DFT results

1. melt-quenched amorphous InGaZnO4 (quench rate 3 K/ps), In atom (bonded to 5 O; 3.97 Å from the defect) at an O vacancy (charge +2; the missing O was bonded to 1 In, 1 Ga and 1 Zn; nearest metals Ga at 2.2 Å, In at 2.3 Å, Zn at 2.3 Å, Zn at 2.7 Å and Zn at 3.2 Å): r²SCAN (remark: not checked against measurements; a learned potential made the glass; without the cell's charged background, about 0.2 eV higher per unit of positive charge; with the core hole its sign may differ) initial-state In 1s binding-energy shift (relative to its element's mean in the defect-free film) 0.17 eV, initial-state In 1s binding-energy shift (relative to the same atom without the defect) 0.10 eV
2. a-Al2O3 with an OH site density of 7.2 sites/nm², MoO2Cl2 adsorbed on a full inhibitor layer of methanesulfonic acid (bound by MeSO3H + OH* → CH3SO3* + H2O; 3.6 per nm²), less one molecule per cell,, 1.11 nm² slab cell, gas phase at 10 Pa: transition-state theory on HSE06-D3(BJ)//r2SCAN+rVV10 (remark: not checked against measurements; one patch of a glass that a learned potential made; the slab has a lower form; with estimated vibrations) log10 of the equilibrium fractional coverage by the intact molecule, ignoring reactions (400 °C) -3.4
3. titanium aluminide (No. 123), unsupported nanowire of diameter 0.85 nm with its axis along [100], made, indices of the four-atom cell, 14 atoms per repeat, as Al7Ti7: r²SCAN share of the bulk's bonds lost in the ideal cut (bonds of up to 3.37 Å) 33 %, share of undercoordinated atoms in the ideal cut 86 %
4. 2H-molybdenum disulfide (No. 194), C substituting for S (C(S)), 2H polytype, at the measured lattice, charge -2, atom: S with 3 Mo at 2.42 Å and 1 C at 2.76 Å, 2.8 Å from the defect: r2SCAN ΔSCF (remark: such values missed their lab check, which had only other elements) core-level S 2p binding-energy shift (relative to the perfect crystal) -1.14 eV, initial-state part of the S 2p shift (relative to the perfect crystal) -1.06 eV, final-state (screening) part of the S 2p shift (relative to the perfect crystal) -0.08 eV
5. molybdenum disilicide (No. 139), S at an interstitial site (S(i)): r²SCAN (remark: a host atom left its site as it relaxed) relaxation volume (225-site supercell) 20.0 Å³, distance from the defect atom to the nearest Si atom 2.06 Å
6. the gas-phase dissociative electron attachment e⁻ + BHF → BF + H⁻: CCSD(T)//ωB97X-D3(BJ) (remark: not checked against measurements) thermochemical threshold energy at 0 K 1.23 eV
7. product complex (PC) for the ligand exchange Ga(CH3)3(g) + AlH3(g) → GaH(CH3)2(g) + AlH2(CH3)(g), singlet spin state: ωB97X-D3(BJ) entropy at 298 K and 1 bar relative to the separated reactants -148.6 J/(mol K), Ga-Al distance (additional bond between the two reactants) 2.59 Å, Ga-Al Mayer bond order (additional bond between the two reactants) 0.32, Ga-H distance (additional bond between the two reactants) 1.76 Å, Ga-H Mayer bond order (additional bond between the two reactants) 0.43, total Hirshfeld charge on the first reactant's atoms -0.03 e
8. amorphous In-Zn oxide (In:Zn = 1:1), O atom (neighbours Zn at 2.05 Å (which has 4 O), In at 2.13 Å (5 O), In at 2.13 Å (5 O), In at 2.14 Å (6 O); 2.67 Å from the defect) at an O vacancy (charge 0; the missing O was bonded to 3 In and 1 Zn; nearest metals Zn at 1.9 Å, In at 2.1 Å, In at 2.2 Å, In at 2.7 Å and Zn at 3.3 Å): LAK with a full core hole on r2SCAN geometries (remark: such values missed their lab check; a learned potential made the glass; the structure isn't a minimum in HSE06; it may ionize in a larger cell) shift of the onset of the O K-edge absorption (relative to the same atom without the defect) -0.66 eV, shift of the centroid of the O K-edge absorption (relative to the same atom without the defect) -0.07 eV
9. substitutional O_N in the a-HfO2-based stack between TaN(001) electrodes, O excess 4.8 nm⁻², mixed Hf/Ta site (1 Hf, 5 Ta), 0.9 Å from the electrode's outermost plane at interface 1, 8.0×10¹³ cm⁻²: PBEsol (remark: one site in one model; only its sign was checked against measurements) shift of the electron barrier (positive if the effective work function rises) -0.02 eV
10. AlMe2Cl adsorbed on β-Si3N4(0001) with 6.0 Cl and 6.0 NH per nm², molecular adsorption, coverage 0.67 nm⁻²: r2SCAN+rVV10 (remark: not checked against measurements; counts from the monomer, though the vapour can be largely dimers; at best metastable, as a reacted form is lower in r2SCAN+rVV10) adsorption energy (negative if bound) -0.43 eV
11. α-quartz silica, Ge substituting for Si next to H at an interstitial site (Ge(Si)–H(i)), charge -1, C1 symmetry, local vibrational mode: the highest of 2, mainly a stretch of O-H: r²SCAN (remark: the structure may be metastable in r2SCAN) share of the mode's kinetic energy (on the defect's H) 0.94, share of the mode's kinetic energy (on an O 0.98 Å from the defect's H) 0.06, angle of the motion from the c axis (for the defect's H) 44 degrees
12. gas-phase reaction Al(CH3CH(CH2)CH3)2Cl → Al(CH3CH(CH2)CH3)Cl + CH3CH(CH2)CH3: ωB97M(2)//PBE0-D3(BJ) (remark: not checked against measurements) reaction enthalpy at 298 K 335.6 kJ/mol
13. first TS along the Si-N cleavage path for attack of H3PO4 on the silicon nitride model cluster Si(NH2)2F-NHSiH3 (solvent: water), 4 further explicit waters, etchant at 1 mol/L, associative path; at this point: Si-O forms: ωB97M-V/SMD//B3LYP-D4 Si-N Wiberg bond order (bond to the leaving group) 0.84, intrinsic atomic orbital charge on the central Si 1.89 e, intrinsic atomic orbital charge on the leaving N -1.20 e, Si-O Wiberg bond order (forming bond) 0.06
14. amorphous In-Ga-Zn oxide (In:Ga:Zn = 3:1:2), Zn atom (bonded to 4 O; 3.20 Å from the defect) at an O vacancy holding one H (charge +1; as H on metal; the missing O was bonded to 2 In, 1 Ga and 1 Zn; nearest metals Zn at 2.0 Å, In at 2.1 Å, Ga at 2.3 Å, In at 2.5 Å and Zn at 3.2 Å): r²SCAN (remark: such values missed their lab check; a learned potential made the glass) quadrupole coupling C_Q of ⁶⁷Zn -20.2 MHz, field-gradient asymmetry η 0.77
15. zinc oxide, Cu substituting for Zn next to H at an interstitial site (Cu(Zn)–H(i)), charge +1, spin 1/2, about Cs symmetry, nucleus: Zn with 4 O at 1.97 to 2.02 Å, 3.56 Å from the atom with the most spin: r2SCAN on HSE06 geometries quadrupole coupling eQVzz/h of ⁶⁷Zn 6.92 MHz, net spin on the atom (in its Voronoi cell) 0.007 electrons
16. amorphous oxide with a metal composition of In:Ga:Zn = 3:1:1, O atom (neighbours In at 2.07 Å (which has 5 O), In at 2.11 Å (5 O), In at 2.12 Å (5 O)), non-defective cell, melt-quench realization 2, spectrum broadened by 1 eV, photon energies calibrated using the experimental ZnO peak: LAK with a full core hole on r2SCAN geometries (remark: such values missed their lab check; a learned potential made the glass) onset of the O K-edge absorption (where the cross-section reaches 0.25 Mb) 531.12 eV, centroid of the O K-edge absorption (over 528 to 548 eV) 538.28 eV, peak energy of the O K-edge absorption (1st of 3 peaks) 532.8 eV, peak energy of the O K-edge absorption (2nd of 3 peaks) 536.5 eV, peak energy of the O K-edge absorption (3rd of 3 peaks) 540.1 eV
17. Σ49 (853)[-111] symmetric tilt grain boundary in fcc Al: r²SCAN (remark: not checked against measurements) work of separation to the crystal's plain, relaxed faces 1.52 J/m², work of cleaving the perfect crystal on the boundary's planes 2.20 J/m²
18. adsorbed CH3CHCH2 on Si-terminated C54-TiSi2(111): optB88-vdW//rev-vdW-DF2 (remark: the same calculation in rev-vdW-DF2 missed its lab check on binding energies) harmonic free energy of adsorption at 10 Pa (200 °C) 0.62 eV, harmonic free energy of adsorption at 10 Pa (300 °C) 0.90 eV, harmonic free energy of adsorption at 10 Pa (400 °C) 1.18 eV
19. [Ga(CH3O3S)(H2O)5]2+ cation in aqueous media, octahedral, singlet, ligand bound by 1 sulfuryl O; ligand, in any protonation state: methanesulfonate: B3LYP-D4/C-PCM with no outer waters O-H bond length of the most positive H 0.974 Å, zero-point energy 470.1 kJ/mol, coordination number of Ga 6
20. decomposition of adsorbed CH2CH to adsorbed CH2 and adsorbed CH on the Rh(211) surface: rev-vdW-DF2 (remark: not checked against measurements) reaction energy (each species adsorbed separately) -0.23 eV
21. LaRu3Si2 (No. 191), DFT-r2SCAN optimised crystal structure: r2SCAN + Boltzmann transport with a constant relaxation time (remark: this method missed its lab check on Hall coefficients for a constant mean free path; the mean Hall coefficient's sign depends on the scattering that is assumed; so anisotropic that a polycrystal's value can lie far from the mean) ordinary weak-field Hall coefficient at 295 K (negative if electron-like) (field along a) 8.01 ×10⁻¹⁰ m³/C, ordinary weak-field Hall coefficient at 295 K (negative if electron-like) (field along c) -10.5 ×10⁻¹⁰ m³/C, ordinary weak-field Hall coefficient at 295 K (negative if electron-like) (averaged over directions) 1.83 ×10⁻¹⁰ m³/C
22. Cr + Se system (two neutral atoms in free space), sign convention: + for a positive Se end, state: lowest found: scalar-relativistic r2SCAN dipole moment (1.2 Å apart) -0.06 D, dipole moment (1.3 Å apart) -0.22 D, dipole moment (1.4 Å apart) -0.82 D, dipole moment (1.5 Å apart) -1.88 D, dipole moment (1.6 Å apart) -2.38 D, dipole moment (1.8 Å apart) -3.33 D
23. cubic rocksalt (B1) GaN with 8.33% antimony substitution on the cation sublattice, fully relaxed Ga44Sb4N48 supercell, one special quasi-random structure: r2SCAN+rVV10 (remark: not checked against measurements) lattice constant a 4.293 Å
24. aqueous cleavage of the Hf-O bond of Hf(OH)3-OTi(OH)3 (a cluster model of doped or mixed HfO2) by acid hydrolysis with H3O⁺, reactants plus 3 explicit H2O, etchant conc. 1 M, hydrolysis route: r2SCAN-D4/SMD//B3LYP-D4 (remark: this method missed its lab check; the metal has fewer neighbors than in many solids, so may react far more easily than its film; the metal may hold too few waters; ωB97M-V's barriers on metals are below measured ones; forms with a further bridge, which can be much lower, were left out) Gibbs energy barrier at 25 °C (largest rise from the reactants or any minimum reached first) 69.6 kJ/mol, log10 of the Eyring rate per bond in s⁻¹ (25 °C, 1 mol/L of etchant) 0.6
25. a-Ta2O5 with an OH site density of 4.7 sites/nm², inhibitor layer of 3-hexyne (bound by hexyne + H* → C6H11*), 1.27 nm² supercell: rev-vdW-DF2//r2SCAN+rVV10 (remark: r2SCAN+rVV10 missed its lab check on layers' densities and losses; one patch of a glass that a learned potential made; the slab has a lower form; this layer may not form) saturation coverage (until sites run out or further molecules gain over 0.6 eV less than the first) 3.1 molecules per nm²
26. Al-doped Si3Ge (P-4m2, 1.04% of Si sites substituted, 3.8×10²⁰ cm⁻³), ordered alloy, periodic array of neutral dopants, site beside 2 Si and 2 Ge, at the undoped r2SCAN lattice, site symmetry mm2: r²SCAN (remark: not checked against measurements; another form is close in energy, and other methods may prefer it) lattice strain along c if the cell were freed 0.088 %, lattice strain perpendicular to c if the cell were freed 0.051 %, linear lattice strain per dopant density 1.68 Å³, calculated change in the band gap from the dopants' lattice strain alone 0.002 eV
27. clean copper (111) surface, reaction Ru(EtCp)2 → C14H17Ru* + H* (by C-H scission; Ru(EtCp)2 = bis(ethylcyclopentadienyl)ruthenium) at a full inhibitor layer of 1-octanethiol (bound by OctSH → C8H17S* + ½ H2; 6.1 per nm²), less one molecule per cell,, 1.48 nm² slab cell, gas phase at 10 Pa: transition-state theory on rev-vdW-DF2//r2SCAN+rVV10 (remark: not checked against measurements; a structure isn't fully relaxed; from a constrained structure, not a true saddle; the final products' energy is unknown; with estimated vibrations) log10 of the net rate per site in s⁻¹, ignoring competing reactions (150 °C) -42.5, log10 of the net rate per site in s⁻¹, ignoring competing reactions (250 °C) -34.5, log10 of the net rate per site in s⁻¹, ignoring competing reactions (350 °C) -29.0
28. tetragonal Hf0.5Zr0.5O2:Gd,Ta (P42/nmc, 3.12% Gd and 3.12% Ta relative to all cations), fully relaxed Hf15Zr15GdTaO64 supercell, one special quasi-random structure: r2SCAN+rVV10 (remark: the cell is held, and may deform if free) effective polar phonon frequency 162 cm-1
29. interstitial Al in OH-containing a-SiO2 at one OH group per six Si, charge +3, Fermi level at the gap centre, ⟨lowest-energy site⟩ averaged over the simulation cells: HSE06 on r2SCAN geometries (remark: not checked against measurements; the glass is a bond-switching model; the glass settled further in some cells) solution energy (against a free Al atom) -1.02 eV
30. HCOOH/β-Mo2N(001) adsorption system, bare surface, molecular adsorption, coverage 0.69 nm⁻²: vdW-DF2 (remark: the same calculation in r2SCAN+rVV10 missed its lab check; the surface is metastable, as it has a lower form) adsorption energy (negative if bound) -1.26 eV
31. the gas-phase reaction ScH3 → ScH2 + H: CCSD(T)//PBE0-D3(BJ) (remark: not checked against measurements) bond dissociation enthalpy at 298 K 308.9 kJ/mol
32. gaseous Ni(EtCp)H, name: (ethylcyclopentadienyl)hydridonickel: binary-encounter-Bethe (BEB) theory on Hartree-Fock orbitals with an ωB97M-V threshold (remark: not checked against measurements; its ionization threshold is unsure; Hartree-Fock's electronic state may differ from DFT's) total electron-impact ionization cross section at 10 eV 0.448 Å², total electron-impact ionization cross section at 12 eV 1.33 Å², total electron-impact ionization cross section at 15 eV 2.96 Å², total electron-impact ionization cross section at 20 eV 6.65 Å², total electron-impact ionization cross section at 30 eV 12.2 Å², total electron-impact ionization cross section at 50 eV 17.1 Å²